Calculated properties

Within LAK on r2SCAN geometries, InP (F-43m) with Mn on 3.12% of the In sites (6.1×10²⁰ cm⁻³) (periodic array of neutral dopants, at the undoped r2SCAN+rVV10 lattice, site symmetry -43m, no spin-orbit coupling) (remark: not checked against measurements) is found to have a Mn contribution to the conduction band minimum of 0.4 % and a spin splitting at the bottom of the conduction band (E<sub>minority</sub> − E<sub>majority</sub>) of 0.005 eV.